DFT results

crystal  method  metal–adsorbate stretching frequency of CO adsorbed atop [1/cm]  C–O stretching frequency of atop CO [1/cm]
Pt₃Au/Re/Ru(0001) system at a strain of +1.5% and a temperature of 120 °C  RPBE harmonic vibrations  443  2055
Cu supported on Ir-covered Ru(0001) at 190°C under an external strain of −0.2%  RPBE harmonic vibrations  408  2046
Cu supported on Ir-covered Pd(111) at 190°C under an external strain of −0.2%  RPBE harmonic vibrations  425  2042